First-principles data

nickel monoaluminide in Pm-3m, cubic, interstitial Cl atom (Cl_i), energetically preferred site, Cl with 2 Ni and 2 Al neighbors, HCl as the Cl source, H2 released | PBEsol on rescaled r2SCAN geometries (remark: not checked against measurements; the small cell strains the interstitial, raising its energy) | solution energy without ZPE correction: 6.10 eV | energy of solution corrected for zero-point vibrations using r2SCAN frequencies: 6.12 eV